amorphous InGaZnO4 of low density (4.75 g/cm³), O atom (bonded to 2 In and 1 Ga; to 3 In and 1 Ga without the defect; 2.63 Å from the defect) at an O vacancy holding two H (charge 0; as two H on metals; the missing O was bonded to 2 In, 1 Ga and 1 Zn; nearest metals In at 2.0 Å, Ga at 2.3 Å, In at 2.5 Å, Zn at 2.5 Å and Zn at 3.4 Å) by DFT-r2SCAN (remark: not checked against measurements; a learned potential made the glass; with the core hole its sign may differ) -> initial-state O 1s binding energy relative to the average for oxygen in the defect-free film 0.12 eV, O 1s BE shift (initial state only, same atom, defective minus pristine) -0.47 eV
the reaction CHCHCH* → C2H2* + CH* on Cu(111) by rev-vdW-DF2 (remark: this method missed its lab check) -> activation energy (Ea) relative to the adsorbed reactant state 1.62 eV